Calculated properties

Task: estimate the r²SCAN result for N impurity at the coincidence interface of (111)-oriented Rh and (0001)-oriented Ti (16:13 surface-cell matching with a 13.9° twist, titanium strained in plane by 1.6% and 1.6%, one interstitial solute per 1.00 nm² at its most stable site) (remark: not checked against measurements; an idealized interface, with no sites tried inside the Ti; a lower, rearranged form isn't counted).
Answer: segregation energy relative to an interstitial site in bulk Rh (negative = favorable segregation) -3.76 eV

Task: estimate the HSE06 + transition-state theory with r2SCAN prefactors result for interstitial H in amorphous In-Ga oxide (In:Ga = 1:5) (mean over samples) (remark: a learned potential made the glass; the activation energy is too high, to judge by measurements).
Answer: activation energy for defect diffusion (charge +1, 100–400 °C) 1.37 eV

Task: estimate the r²SCAN result for Hf0.5Zr0.5O2 in the tetragonal P42/nmc structure with Y replacing 6.25% of the cations, charge-balanced by vacancies on 1.56% of the O sites (0 GPa, Hf15Zr15Y2O63 quasirandom supercell, single configuration) (remark: the same calculation in r2SCAN+rVV10 missed its lab check).
Answer: tr(ε^S)/3 (static, relative) 59.1, lowest principal static κ at fixed strain 20.5, intermediate principal clamped static permittivity ε^S 66.7 and largest principal static ε_r at constant strain 90.2

Task: estimate the r²SCAN result for an In atom (bonded to 5 O at 2.09 to 2.18 Å) in amorphous 5:1:3 indium-gallium-zinc oxide (quenched, defect-free, sample ID 1) (remark: such values missed their lab check, which had only other elements; a learned potential made the glass).
Answer: ¹¹⁵In nuclear quadrupole coupling constant (C_Q) 289 MHz and quadrupolar asymmetry parameter η_Q 0.36

Q: What does ωB97M-V//ωB97X-D3(BJ) give for gaseous InCl3 (name: indium trichloride)?
A: The weight of In-centered 5s orbitals in the relaxed anion's excess-electron orbital is 40 %, the weight of Cl-centered 3p orbitals in the relaxed anion's excess-electron orbital is 32 %, the weight of In-centered 5p orbitals in the relaxed anion's excess-electron orbital is 20 %, the portion of the geometry-optimised anion's extra-electron orbital falling outside the shells occupied in the free atoms is 6 % and the RMS radius of the excess-electron orbital in the relaxed anion is 2.1 Å.

Task: estimate the GGA-PBEsol result for w-GaN with 16.7% Sc on the cation sublattice, ordered as complete columns parallel to c (stress: 0, cell: Ga40Sc8N48, polarization switching: homogeneous, path: via layered hexagonal) (remark: not checked against measurements).
Answer: energy barrier to polarisation reversal, ΔE_b 322.1 meV per formula unit and energy of the switched state relative to the initial state, with the dopant sites unchanged -0.1 meV per formula unit

Q: What does r²SCAN give for a Zn atom (neighbours O at 1.96, 1.99 and 2.01 Å; H at 1.78 Å; nearest metal Zn at 2.80 Å; 1.78 Å from the defect) at an O vacancy holding one H (charge +1; as H on metal; the missing O was bonded to 1 In and 3 Zn; nearest metals In at 1.9 Å, Zn at 2.0 Å, Zn at 2.0 Å, Zn at 2.3 Å and Zn at 3.4 Å) in amorphous In-Zn oxide (In:Zn = 1:3) (remark: such values missed their lab check; a learned potential made the glass; includes a lasting rearrangement of the glass)?
A: The ⁶⁷Zn NQCC (C_Q) is 14.6 MHz and the quadrupolar asymmetry parameter η_Q is 0.26.

Task: estimate the r2SCAN+rVV10 result for one triplet O2 molecule in a-Si:H (10% H, H12Si108 cell) (most stable site in a single supercell, center 2.39 Å from the nearest unperturbed host atom, shortest guest–host distance d(O–H) = 2.43 Å, static) (remark: a learned potential made the glass; the search can miss sites where the gas takes an electron or reacts; for the intact gas, which may also react with the glass).
Answer: highest harmonic frequency from the guest-only partial Hessian 1450 cm-1, 2nd highest harmonic frequency of the guest (host atoms fixed) 130 cm-1, guest harm. vib. freq. (3rd highest, glass fixed) 120 cm-1, ω_harm of the guest (4th highest mode, fixed host) 90 cm-1, ω_harm of the guest (5th highest mode, fixed host) 70 cm-1 and ω_harm of the guest (6th highest mode, fixed host) 50 cm-1

Task: estimate the r2SCAN on r2SCAN+rVV10 geometries result for an N atom (bonded to 2 C and Hf; one of 2 alike) of intact adsorbed Hf(NMe2)4 on amorphous HfO2 with 6.7 OH per nm² (coverage 0.84 per nm²) (remark: one small patch, and a learned potential made the glass; at best metastable, as a reacted form is lower; a bond of the surface opens).
Answer: ground-state q_Bader(N) -1.29 e, Bader charge of N with the core hole (hole charge included) -1.21 e, number of electrons gained by the adsorbate on core-hole formation from Bader analysis, which overestimates the charge transfer 0.13 and initial-state N 1s CLS range over like atoms (max − min) 0.06 eV

Task: estimate the r²SCAN result for an O atom (bonded to 3 In and 1 Zn; 3.74 Å from the defect) at interstitial H (charge +1; as a hydroxyl; nearest metals Zn at 2.3 Å, In at 2.6 Å, In at 2.6 Å, Zn at 2.6 Å and In at 3.0 Å) in amorphous 4:2:3 indium-gallium-zinc oxide (remark: not checked against measurements; a learned potential made the glass; the structure isn't a minimum in HSE06; includes a lasting rearrangement of the glass; without the cell's charged background, about 0.2 eV higher per unit of positive charge; with the core hole its sign may differ).
Answer: ΔE_B(O 1s, initial state) with respect to the pristine-film O average 0.01 eV and change in the atom's initial-state O 1s binding energy on introducing the defect -0.12 eV

Task: estimate the a collision-limit estimate on r2SCAN-D4//PBE0-D3(BJ) result for the gas-phase reaction MoCl5(PH3) → MoCl5 + PH3 (remark: not checked against measurements).
Answer: upper limit of log10 k∞ (k∞ in s⁻¹) at 200 °C 10.5, upper limit of log10 k∞ (k∞ in s⁻¹) at 300 °C 11.6 and upper limit of log10 k∞ (k∞ in s⁻¹) at 400 °C 12.3

Q: What does transition-state theory on HSE06-D3(BJ)//r2SCAN+rVV10 give for the reaction N-H* + Ru(EtCp)2 → N-Ru(EtCp)* + EtCpH (Ru(EtCp)2 = bis(ethylcyclopentadienyl)ruthenium) at a full inhibitor layer of 1,2,4-triazole (bound by triazole + NH2* → C2H2N3* + NH3; 3.4 per nm²) on non-crystalline Si3N4 with 4.3 surface NH2 and 4.3 surface NH per square nanometer (cell footprint 1.16 nm², gas pressure set to 10 Pa) (remark: not checked against measurements; its edge-sharing tetrahedra may be unusually reactive; one patch of a glass that a learned potential made; the slab has a lower form; with estimated vibrations)?
A: The Arrhenius activation energy at 250 °C, relative to the adsorbed state is 3.34 eV, the log10[k(250 °C)/s⁻¹] for the adsorbed precursor state reacting is -19.3, the log10 of the back-reaction rate constant in s⁻¹ at 250 °C is 2.5, the Arrhenius-form activation energy for release of the gaseous product from the surface at 250 °C is 0.67 eV, the common logarithm of k_des in s⁻¹ for the volatile product at 250 °C is 12.0 and the log10 γ (γ = reaction probability per collision) at 250 °C is -29.5.

Task: estimate the ωB97X-D3(BJ) result for the gas-phase protolysis Mo(CH2CHCH2)Cp(CO)2 + HCl → MoCpCl(CO)2 + CH3CHCH2.
Answer: entropy change of the reaction at 298 K and 1 bar 58.4 J/(mol K) and zero-point vibrational energy contribution to the heat of reaction 4.4 kJ mol⁻¹

Q: What does transition-state theory on PBEsol give for a single Rh adatom at an A-type step on Rh(111) with 50% Ge in the edge row, at every other site (remark: the same calculation in r2SCAN+rVV10 missed its lab check on barriers; the adatom is metastable, as it's lower once it enters or rearranges the surface; the added element's arrangement is assumed; the prefactor is assumed, and may be tenfold off; only a scale, as the barrier is under 3 kT)?
A: The push-out rate per path for descending the step at 25 °C is 1.3e+11 s⁻¹, the push-out rate per path for descending the step at 100 °C is 2.2e+11 s⁻¹, the push-out rate per path for descending the step at 250 °C is 4.1e+11 s⁻¹ and the push-out rate per path for descending the step at 400 °C is 5.7e+11 s⁻¹.

Task: estimate the DFT-LDA result for polar orthorhombic (Pca2_1) Hf0.5Zr0.5O2, Y on 3.12% of cation sites, Ga on 3.12% of cation sites, compensating O vacancies on 1.56% of O sites (0 GPa, Hf15Zr15YGaO63 quasirandom supercell, single configuration) (remark: not checked against measurements).
Answer: arithmetic mean of the Voigt and Reuss bulk moduli 226 GPa and VRH shear modulus 102 GPa

Q: What does scalar-relativistic PBE0 give for a pair of neutral P and Ca atoms in vacuum (lowest-energy state found, with respect to the isolated atoms) (remark: not checked against measurements)?
A: The energy relative to the separated atoms at R = 0.15 Å is 10542.8 eV, the energy relative to the separated atoms at R = 0.2 Å is 6045.2 eV, the energy relative to the separated atoms at R = 0.25 Å is 3830.9 eV, the energy relative to the separated atoms at R = 0.3 Å is 2640.9 eV, the energy relative to the separated atoms at R = 0.35 Å is 1842.5 eV and the energy relative to the separated atoms at R = 0.4 Å is 1300.6 eV.